Task: estimate the rVV10 result for SnTaS₃Se in P3m1.
Answer: elastic modulus C33 43.19 GPa, elastic modulus C44 10.09 GPa and νH 0.264

Task: estimate the LDA result for AlAs in P4₂/mnm (under uniaxial strain of -3.6% in the [110] direction, other dimensions fixed).
Answer: strain energy 9.603 meV per atom and σ (uniaxial, tension positive) -3.571 GPa

Q: What does BEEF-vdW give for Hf₄GaSi in I422?
A: The atomic volume is 19.3 A^3/atom.

Task: estimate the BEEF-vdW result for HfVW₂ in Cmmm (with the lattice vectors of NbVW₂).
Answer: electronic density of states near the Fermi level (within about 0.2 eV) 1.010 states/eV per atom and average Fermi velocity 3.972 10⁵ m/s

Task: estimate the PET-MAD-S 1.6 (machine-learned potential) result for CsLiHgTe₂ in I4̄m2.
Answer: atomic volume 34.2 A^3/atom

Q: What does HISS give for SnBr₂ in C2/m?
A: The calculated lowest direct band-gap energy E_dir is 2.996 eV.
Experiment gives SnBr2 (Pnma) a band gap of 3.4 eV.

Q: What does r²SCAN give for ZrRhPdAg in Pmmm?
A: The electronic density of states near the Fermi level (within about 0.2 eV) is 0.200 states/eV per atom and the average Fermi velocity is 4.168 10⁵ m/s.

Task: estimate the HSEsol result for ordered GeAs₀.₂₅P₀.₇₅ in I4mm (pressure: 6 GPa).
Answer: atomic volume 16.8 A^3/atom